Computed values

Bi2RuO6 in P42/mnm was studied in r²SCAN, where its closest Ru–O contact distance equals 1.95 Å and its closest Bi–O contact distance equals 2.24 Å.
Within r²SCAN, GeP3 in #166 is found to have a dNN(P–P) of 2.22 Å and a closest Ge–P contact distance of 2.46 Å.
zircon-type TbAsO4 was studied in r²SCAN, where its closest As–O contact distance equals 1.69 Å and its closest Tb–O contact distance equals 2.31 Å.
Within r²SCAN+U, AgNiAuO4 in #74 is found to have a closest Au–O contact distance of 2.02 Å, a closest Ni–O contact distance of 2.02 Å and a closest Ag–O contact distance of 2.19 Å.
Within r²SCAN, ordered Mg0.75Zn0.25O in #166 is found to have a closest Mg–O contact distance of 2.09 Å and a closest Zn–O contact distance of 2.13 Å.
Within r²SCAN+rVV10, KBiSe2 in #166 is found to have a closest Bi–Se contact distance of 2.96 Å and a closest K–Se contact distance of 3.28 Å.
Cs2Li2SiO4 in #2 was studied in r²SCAN, where its closest Si–O contact distance equals 1.62 Å, its closest Li–O contact distance equals 1.88 Å, its closest Cs–O contact distance equals 2.88 Å and its closest Cs–Li contact distance equals 3.01 Å.
CdP4 in #14 was studied in r²SCAN, where its dNN(P–P) equals 2.18 Å and its closest Cd–P contact distance equals 2.65 Å.
Within r²SCAN+U+rVV10, NiBr2 in #166 is found to have a closest Ni–Br contact distance of 2.55 Å.
inverse weberite MnVF5·2H2O was studied in r²SCAN+U, where its closest O–H contact distance equals 0.97 Å, its closest H–F contact distance equals 1.84 Å, its closest V–F contact distance equals 1.92 Å and its closest Mn–F contact distance equals 2.14 Å.
Zr3AlN in #63 was studied in r²SCAN, where its closest Zr–N contact distance equals 2.26 Å and its closest Zr–Al contact distance equals 2.88 Å.
perovskite TbMnO3 was studied in r²SCAN+U, where its closest Mn–O contact distance equals 1.91 Å and its closest Tb–O contact distance equals 2.26 Å.